Computed values

Within r2SCAN, Cu₃Sb (P6₃/mmc, No. 194) is found to have a quadrupole coupling size (Sb) of 73.4 MHz and a highest NQR line (Sb) of 22.0 MHz.

Within r2SCAN, Y₁₀Ge₃As₃ (P-62m, No. 189) is found to have a quadrupole coupling size (As) of 40.5 MHz and a highest NQR line (As) of 20.5 MHz.